Simulation summary

Nb₂HfMoS₄Se₄, sheet / LDA / IP: 6.1 eV
InSbSeTe2, sheet, on the lattice of BiSbSeTe2 / HSE06 (remark: doubtful) / IP: 5.9 eV
AlNbAs₂Br₂, sheet / LDA (remark: doubtful) / IP: 5.6 eV
WSe₂, sheet / revPBE / IP: 5.0 eV
GeBi₂Te₄, sheet / PBEsol / IP: 5.1 eV
WMo₂S₆, sheet, both in-plane lattice constants changed by +2.4% / revPBE / IP: 5.7 eV
PbZnTe₂, sheet, both in-plane lattice constants changed by +1% / AM05 (remark: doubtful) / IP: 5.4 eV
MoSSe, sheet / MS2 (remark: doubtful) / IP: 5.4 eV
La₂GeBr₂, sheet, both in-plane lattice constants changed by +1.6% / r2SCAN / IP: 4.9 eV
HSnPO₃, sheet, uniaxial strain of +1.5% in the sheet plane, transverse to the shortest primitive vector / HSE06@PBE / IP: 6.9 eV
InGaSe2, sheet, +2% uniaxial strain along a shortest lattice vector, other dimensions held / HSE06@PBE (remark: doubtful) / IP: 6.4 eV
PtTe₂, sheet / HSE06 / IP: 5.1 eV
PbS, sheet, in the PbSe lattice / r2SCAN / IP: 5.1 eV
ZrTiSnSe₆, sheet, both in-plane lattice constants changed by +1.2% / PBE / IP: 5.8 eV
ordered Sn₀.₅Ge₀.₅Se, sheet, uniaxial strain ε_xx = +2%, x ∥ shortest lattice vector / HSE06 (remark: doubtful) / IP: 5.2 eV
HfTiS6, sheet, +2% biaxial strain in its plane / LDA (remark: doubtful) / IP: 6.0 eV
MoSe₂, sheet, uniaxial strain of +2.4% in the sheet plane, transverse to the shortest primitive vector / PBE / IP: 5.4 eV
PbMgO2, sheet / PBEsol / IP: 4.5 eV
Sn₄SSeTe₂, sheet / rev-vdW-DF2 (remark: doubtful) / IP: 4.5 eV
ZrSe₂, sheet / r2SCAN / IP: 6.0 eV
CrGeTe₃, sheet, both in-plane lattice constants changed by +1.2% / r2SCAN / IP: 5.3 eV
Sc2Te3, sheet, +2% uniaxial strain along a shortest lattice vector / PBE / IP: 5.3 eV
MoSeTe, sheet, both in-plane lattice constants changed by +2.4% / HSEsol (remark: doubtful) / IP: 6.0 eV
GaBCO, sheet / HSE06 (remark: doubtful) / IP: 6.9 eV